Formula; Symmetry; Method; Electron-phonon coupling λ
SrSn2; P63/mmc; linear response in PBEsol; 0.57
I2PY2; No. 166; linear response in PBEsol; 0.20